Calculated properties

crystal & symmetry & system & method & result \\
\hline
ScAg5As & P4/mmm & +1% biaxial strain in the (001) plane & LDA & calculated band gap 0.00 eV \\
ZrNbHg6 & Amm2 & - & PBEsol & volume 20.1 Å³/atom \\